First-principles data

At the DFT (r2SCAN) level, Sr4Li4AsPBi2 [P-6m2] shows a heat of formation of -1.06 eV atom⁻¹.
According to DFT-LDA, tantalum nickel arsenide (Ta6NiAs2) [P-62m] has a density of states N(E) averaged over approximately E_F ± 0.2 eV of 0.796 states/eV per atom.
According to PET-OMat-S (machine-learned potential), Mg7S5Se2 [R-3m] has a minimum optical phonon frequency ω_min at the Γ point (imaginary modes negative) of 55.55 cm-1.
At the DFT (r2SCAN) level, intermetallic Rh2NiCu5 [C2/m] (remark: doubtful: it includes the strain energy of another functional's geometry) shows a heat of formation of 0.10 eV atom⁻¹.
According to DFT (PBEsol), AuHf4GeC2 [P-6m2] has a minimum optical phonon frequency ω_min at the Γ point (imaginary modes negative) of 46.42 cm-1.
According to rVV10, C2H6Cl2SO [P21] (external pressure of 2 GPa) (remark: without LO-TO splitting) has a highest optical phonon frequency at Γ of 3116 cm-1.
At the optB86b-vdW level, intermetallic PuOs2Sn2 [I4/mmm] shows a density of states N(E) averaged over approximately E_F ± 0.2 eV of 1.984 states/eV per atom, a spin polarisation in the vicinity of the Fermi level of 63.73 % and a largest on-site spin moment of 5.235 μB.
At the evGW0@PBEsol level, C9H7N5 [P-1] shows a calculated energy band gap of 6.49 eV.
At the HSE06@PBE level, ordered WS1.5Se0.5 [Cm] ((100) in-plane biaxial strain of -1.2%) shows a calculated energy band gap of 1.49 eV.
At the r2SCAN+rVV10 level, AlB2-type TaB2 [P6/mmm] shows a calculated energy band gap of 0.00 eV. In experiments on it, the band gap is 0 eV (metallic, no gap).
At the SevenNet-l3i5 (machine-learned potential) level, MgLuNi2P2 [P-3m1] shows a minimum optical phonon frequency ω_min at the Γ point (imaginary modes negative) of 106.8 cm-1.
According to WC, intermetallic ScPtAuCu [Pmmm] has a density of states N(E) averaged over approximately E_F ± 0.2 eV of 0.654 states/eV per atom and an average electron speed at the Fermi level of 3.792 10⁵ m/s.
According to DFT (PBEsol), Heusler SnCo2V has a magnetization M of 0.74 μ_B/atom. In the lab, SnCo2V (Fm-3m) shows a saturation moment per atom of 0.302 μB (L2_1 Heusler).
At the DFT (r2SCAN) level, tantalum niobium carbide (Ta2NbC3) [I4/mmm] shows a density ρ of 12.14 g cm⁻³ and a mean nearest-neighbour distance of 2.217 angstrom.
According to DFT-LDA, CoNi2Cu2Al5 [P4mm] has a density of states N(E) averaged over approximately E_F ± 0.2 eV of 0.386 states/eV per atom, a spin polarisation in the vicinity of the Fermi level of -3.25 % and a largest on-site spin moment of 0.357 μB.
At the SOGGA level, intermetallic Sr2Pt3LiSn4 [P-4m2] shows a mean atomic volume of 22.5 Å³ per atom.